CuAu-ordered GaAlAs2 [P-4m2], Sb on Ga's site, an ordered alloy, with the pure elements as reservoirs / rev-vdW-DF2 with HSE06 band edges (remark: not checked against measurements) / formation energy with Fermi level in mid gap 2.32 eV / most stable charge with Fermi level in mid gap 1 e
diamond cubic Si [Fd-3m], interstitial Si, charge -1, spin 1/2, about C2v symmetry, nucleus: Si with 4 Si at 2.35 to 2.36 Å, 5.99 Å from the atom with the most spin, mean of 4 alike / DFT-HSE06 (remark: probably depends on the cell's size; sensitive to the k-mesh; the isotropic part lacks core polarization) / principal ²⁹Si hyperfine value (smallest in size) -7.72 MHz / principal ²⁹Si hyperfine value (middle in size) -7.92 MHz / principal ²⁹Si hyperfine value (largest in size) -8.05 MHz
clean Ru(0001), Hf atom (bonded to 12 C) of intact adsorbed HfCp2Me2, at a coverage of 0.99/nm² / r²SCAN ΔSCF on r²SCAN+rVV10 geometries (remark: not checked against measurements; at best metastable, as a reacted form is lower; less sure for a transition metal in a compound) / initial-state part of the Hf 4f7/2 shift (relative to Hf bonded to 12 C in gaseous HfCp2Me2, after adding the adsorbate-free surface's work function) 1.93 eV
interstitial O in amorphous In-Ga-O with an In/Ga atomic ratio of 1/2, site hosting a peroxide anion at net defect charge 0, cation–O distances 1.83 Å (Ga) and 2.26 Å (In) for one atom, 2.14 and 2.45 Å (both In) for the other, electron chemical potential at the CBM, ½O₂ reference state / DD-PBE0 (remark: a learned potential made the glass; not checked against measurements, and a related check on crystals missed; a single hole may be bound too weakly; one site in one model; includes a lasting rearrangement of the glass) / formation energy (charge -1) -0.30 eV
the transition state for diffusion of H into the stepped Mo(321) surface, the most weakly bound atom of an adsorbed layer of 10.8 H atoms/nm² (6 per cell), with the others left on the surface, between its most stable site up to 2.15 Å deep and that 2.15 to 4.3 Å deep / rev-vdW-DF2 / vibrational frequency of H in the fixed host (lower of two modes across the path) 1300 cm⁻¹ / vibrational frequency of H in the fixed host (higher of two modes across the path) 1956 cm⁻¹
IGZO [P2/m], substitutional Se impurity at the O site (Se_O), Ga/Zn row ordering, q = +4, O site with d(Ga–O) = 1.94 Å (×1) and d(In–O) = 2.21–2.23 Å (×3) / DFT-r2SCAN / Bader charge of In (one atom 3.6 Å from the defect's centre) 1.94 e / Bader charge of O (one atom 4.2 Å from the defect's centre) -1.29 e / Bader charge of O (one atom 4.7 Å from the defect's centre) -1.29 e
4H-silicon carbide [P6₃mc], pair made of a substitutional O impurity at the C site and a vacancy on the Si sublattice (O_C–V_Si), 4H polytype, charge +1, spin 3/2, on the hexagonal site of C and the quasi-cubic site of Si, about Cs symmetry, nucleus: Si with 4 C at 1.85 to 1.89 Å, 1.85 Å from the atom with the most spin, mean of 4 alike / DFT-HSE06 (remark: a state with opposed spins is lower; not HSE06's ground state) / net spin on the atom (in its Voronoi cell) 0.013 electrons / net s spin on the atom (in its PAW sphere) -0.004 electrons / net p spin on the atom (in its PAW sphere) -0.009 electrons / net d spin on the atom (in its PAW sphere) 0.013 electrons
Pca2₁ ZrO₂ with 9.38% Ce on the cation sites, fully relaxed Zr₂₉Ce₃O₆₄ supercell, one special quasi-random structure / DFT-r2SCAN / lattice constant a 5.313 Å / lattice constant b 5.111 Å / lattice constant c 5.141 Å
amorphous SiO2 between TaN(001) electrodes with 4.0 more O per nm², N atom (bonded to 5 Ta at 2.14 to 2.30 Å; in the electrode's outer plane) in a stack / DFT-r2SCAN (remark: one small model of the interface) / Bader charge of N (ground state) -1.75 e
monoclinic hafnium oxide, pair made of a substitutional Al impurity at the Hf site and the F interstitial (Al_Hf–Fᵢ), charge -1, spin 1/2, about C1 symmetry, nucleus: Hf with 7 O at 2.08 to 2.28 Å and 1 F at 2.12 Å, 2.19 Å from the atom with the most spin / DD-PBE0 on HSE06 geometries (remark: this charge is never the stable one) / net spin on the atom (in its Voronoi cell) -0.013 electrons
native oxide of tungsten, modeled as amorphous WO₃ with 4.1 OH per nm², reaction O-H* + MoO2Cl2 → O-MoO2Cl* + HCl at a full inhibitor layer of acetic acid (bound by AcOH + OH* → C2H3O2* + H2O; 3.4 per nm²), less one molecule per cell,, A = 1.46 nm² per cell / ωB97M-V//r²SCAN+rVV10 (remark: not checked against measurements; one patch of a glass that a learned potential made) / transition-state energy (relative to the separated reactants) 0.06 eV / activation barrier (from the adsorbed state) 0.91 eV / shift of the transition-state energy by the inhibitor (inhibited less uninhibited surface, each at its best site) 0.27 eV / reaction energy (from the separated reactants to the adsorbed products) -0.30 eV
dehydrated surface of amorphous SiO₂ bearing strained, exposed Si centers and 1.4 free OH groups per square nanometer, reaction SiCl4 → SiCl3* + Cl*, lateral cell area 1.45 nm², under 10 Pa of gas / transition-state theory on HSE06-D3(BJ)//r²SCAN+rVV10 (remark: r2SCAN+rVV10 missed its lab check on sticking probabilities; one patch of a glass that a learned potential made; the slab has a lower form; with estimated vibrations) / log10 of the rate constant of the reaction from the adsorbed state in s⁻¹ (250 °C) 1.9
aqueous-phase [Ni(C₆H₆NO₆)(H₂O)₂]−, octahedral, triplet, ligand bound by 1 amine N and 3 carboxyl O; ligand, in any protonation state: nitrilotriacetate / ωB97M-V/SMD//B3LYP-D4 with no outer waters / lowest Wiberg bond order from Ni to the ligand's carboxyl O 0.18 / highest Wiberg bond order from Ni to the ligand's carboxyl O 0.20 / Wiberg bond order from Ni to the ligand's amine N 0.19 / lowest Wiberg bond order from Ni to water 0.14 / highest Wiberg bond order from Ni to water 0.15
gaseous PtOBr, name: bromooxoplatinum / ωB97M-V without VV10//ωB97X-D3(BJ) (remark: a ground state's spin is unsure; spin-contaminated) / dipole moment 1.10 D
polar orthorhombic (Pca21) HfO2 with Ce on 6.25% of the cation sites, clamped to the polar phase's (111) plane at -3% biaxial strain, in its own lowest orientation, one quasi-random Hf30Ce2O64 cell / DFT (LDA) (remark: not checked against measurements) / energy relative to the polar Pca21 film -0.7 meV per formula unit
N DB with two Ga back bonds and one Al back bond near the SiO₂/Al₀.₂₅Ga₀.₇₅N interfaces on the polar faces, 0.8 Å into the Al0.25Ga0.75N from interface 2, the N face, (000-1), of Al0.25Ga0.75N against SiO2, total charge 0, reaction: N• + H2 → N-H + H / r²SCAN+rVV10 (remark: one path at one site in one model; not checked against measurements) / energy of the transition state relative to the neutral dangling bond alone and H2 in the gas 0.45 eV / energy of the final state relative to the neutral dangling bond alone and H2 in the gas -0.25 eV / reaction energy from separated reactants to separated products -0.28 eV
wurtzite aluminum nitride, substitutional Co impurity at the Al site (Co_Al), neutral charge state, spin moment 4 μ_B, defect density 1×10²⁰ cm⁻³, orientationally averaged / r²SCAN + T-matrix and Boltzmann transport (remark: this method missed its lab check; leaves out scattering by the defect's spin or reorientation) / lattice thermal conductivity at 300 K (free paths limited by boundaries to 20 nm) 29.8 W/(m K) / lattice thermal conductivity at 300 K (free paths limited by boundaries to 100 nm) 62.6 W/(m K) / lattice thermal conductivity at 300 K (free paths limited by boundaries to 1000 nm) 106 W/(m K)
gaseous Si(NCO), name: (isocyanato)silicon / r²SCAN-D4//ωB97X-D3(BJ) (remark: not checked against measurements) / vertical ionization energy 7.25 eV / adiabatic ionization energy 7.10 eV / vertical electron affinity 1.28 eV / adiabatic electron affinity 1.39 eV / anion vertical detachment energy 1.56 eV
AlN:Mg,Ta (25 and 12.5 cat%, respectively), layered hexagonal structure with the layers fixed flat, fully relaxed Al₃₀Mg₁₂Ta₆N₄₈ supercell, one special quasi-random structure / HSE06 on r²SCAN+rVV10 geometries (remark: not checked against measurements) / energy relative to the wurtzite phase 53.3 meV per formula unit
(0001) face of beta-Si₃N₄ bearing 6.0 NH₂ and 6.0 NH species per square nanometre, N atom (in C2H7AlN; bonded to 2 H and Al; accepting 3 H bonds from N) of the adsorbed product of the step N-AlEt2* + NH3 → N-AlEt(NH2)* + C2H6 (earlier: AlEt3 monomer binds at N-H and loses Et as C2H6), at a coverage of 0.67/nm² / r²SCAN ΔSCF on r²SCAN+rVV10 geometries (remark: its lab check passed, but had no case like this; the product may have lower forms) / core-level N 1s binding energy (from the vacuum level of the adsorbate-free surface, calibrated to one measured line) 401.72 eV / core-level N 1s binding-energy shift (relative to the substrate's own line) 1.30 eV / initial-state part of the N 1s shift (relative to the substrate's own line) 0.32 eV / final-state (screening) part of the N 1s shift (relative to the substrate's own line) 0.98 eV
a-HfO₂ on a-InGaZnO₄, Zn atom (bonded to 4 O at 1.96 to 2.04 Å; 1.9 Å from the defect's centre; 1.2 Å into the amorphous HfO2 from the interface) at an O vacancy with added 2 F (charge +2; 0.9 Å into the amorphous HfO2 from the interface) in a stack / r²SCAN ΔSCF on HSE06 geometries (remark: atoms' shifts narrowly missed their lab check; one small model of the interface; includes a wider rearrangement of the stack; atoms move off their sites) / core-level Zn 2p binding-energy shift (relative to the same atom without the defect) 0.56 eV
otherwise bare GaN (101̄0) face strained −3.0% parallel to the surface, reaction NH3(g) + CH3* → NH2* + CH4(g) (exchange with a surface group; the molecule's H atom bonds to the surface group's C atom, and the rest of the molecule stays on the surface) at a surface Ga atom, with an H-terminated N neighbour, 1.24 nm² supercell / r²SCAN+rVV10 / H-C distance at the transition state (a bond that the reaction forms) 1.25 Å / N-H distance at the transition state (a bond that the reaction breaks) 1.60 Å / Ga-C distance at the transition state (a bond that the reaction breaks) 2.23 Å / lower bound on the transition state's imaginary frequency 641 cm-1
interstitial Ru in amorphous Y₂Si₂O₇, charge +1, Fermi level at the gap centre, ⟨lowest-energy site⟩ averaged over the simulation cells / HSE06 on r²SCAN geometries (remark: not checked against measurements; a learned potential made the glass) / solution energy (against a free Ru atom) -2.59 eV
wz-GaN with a cation-site B concentration of 25%, fully relaxed, single Ga₃₆B₁₂N₄₈ SQS, single domain / DFT (LDA) (remark: not checked against measurements) / elastic constant C11 436 GPa / elastic constant C12 152 GPa / elastic constant C13 109 GPa / elastic constant C33 432 GPa / elastic constant C44 117 GPa
aqueous reaction H2O + [P(O)2(OH)(OP(O)(OH)2)]⁻ → H3PO4 + [P(O)2(OH)2]⁻, in pure water, 1 M undissociated molecules, continuum solvation only / DLPNO-CCSD(T)/CBS//B3LYP-D4 plus ωB97M-V/SMD solvation (remark: checked against only a few measurements) / Gibbs energy of reaction at 25 °C 1.3 kJ/mol
a-InGaZnO (In:Ga:Zn = 3:1:2), O atom (bonded to 2 In and 2 Zn; 3.57 Å from the defect) at interstitial H (charge -1; as H on metal; nearest metals Ga at 1.6 Å, Zn at 2.1 Å, In at 3.1 Å, Zn at 3.2 Å and In at 3.3 Å) / LAK on r²SCAN geometries (remark: such values missed their lab check; a learned potential made the glass; usually not the lowest form at this charge; includes a lasting rearrangement of the glass) / quadrupole coupling C_Q of ¹⁷O 2.43 MHz
otherwise bare Si(001)-(2×1) with one P atom immediately beneath the site, reaction H* + H* → H2(g) (recombinative desorption) at neighbouring atoms of two dimers in one row (Si-H and Si-H), A = 2.36 nm² per surface cell / r²SCAN+rVV10 (remark: not checked against measurements; a bare dimer is flat rather than buckled in some state; includes a rearrangement after desorption) / desorption energy of the gaseous product -0.17 eV
MoO(HCl)NCl2 adsorbed on Mo/N-terminated β-Mo2N(001) / rev-vdW-DF2 (remark: some starts fell apart, so it may be short-lived) / net Bader charge on the adsorbate -1.63 e / work function change on adsorption (one adsorbate per 1.08 nm²) 0.59 eV / highest harmonic wavenumber of the adsorbate 2583 cm-1
otherwise H-saturated Ge(110) surface, band of the antisymmetric deformation of CH3 bonded to Si (2 modes per cell) at the reacting site after the step SiH3CH3(g) → SiH2CH3* + H* (at two bonded surface atoms (bare Ge and bare Ge)), in-plane cell area of 1.4 nm² / r²SCAN+rVV10 (remark: not checked against measurements; this method's intensities are noisy on Si and Ge, and weak ones by twofold or more; the product may have lower forms) / infrared intensity (per cell, field normal to the surface) 2.3 km/mol
elementary step CHC* + O* → C2* + OH* on W(110) / rev-vdW-DF2 / C-H distance in the transition state (breaking bond) 1.52 Å / H-O distance in the transition state (forming bond) 1.27 Å / magnitude of the transition state's imaginary frequency (rigid slab) 1619 cm-1 / net Bader charge on the adsorbate in the transition state -2.32 e / zero-point correction to the forward barrier -0.14 eV
polar orthorhombic (Pca21) Hf₀.₅Zr₀.₅O₂ with Gd on 6.25% of the cation sites and F on 3.12% of the anion sites, fully relaxed, one Hf₁₅Zr₁₅Gd₂O₆₂F₂ special quasirandom structure (SQS), single-domain, x_1 along the long axis and x_3 along P, with P referenced to fluorite / DFT-PBEsol (remark: not checked against measurements) / elastic constant C11 361 GPa / elastic constant C22 373 GPa / elastic constant C33 364 GPa / elastic constant C23 127 GPa / elastic constant C13 113 GPa / elastic constant C12 145 GPa
SiO₂ on strained Si₀.₅Ge₀.₅(001) lattice-matched in plane to Si, Si dangling bond (backed by one Ge, one O and one Si) (charge +1; 1.0 Å into the Si0.5Ge0.5 from the interface; nearest its centre are Si at 0.0 Å, O at 1.6 Å and Si at 2.3 Å) in a stack / PBEsol on HSE06 geometries (remark: atoms' shifts narrowly missed their lab check; one small model of the interface; the alloy is an ordered stand-in) / initial-state Si 2p binding-energy shift caused by the defect (one atom 0.0 Å from the defect's centre) 1.64 eV / initial-state O 1s binding-energy shift caused by the defect (one atom 1.6 Å from the defect's centre) 1.13 eV / initial-state Si 2p binding-energy shift caused by the defect (one atom 2.3 Å from the defect's centre) 0.55 eV / initial-state Ge 2p binding-energy shift caused by the defect (one atom 2.3 Å from the defect's centre) 0.67 eV / initial-state Si 2p binding-energy shift caused by the defect (one atom 3.2 Å from the defect's centre) 0.56 eV / initial-state O 1s binding-energy shift caused by the defect (one atom 3.2 Å from the defect's centre) 0.50 eV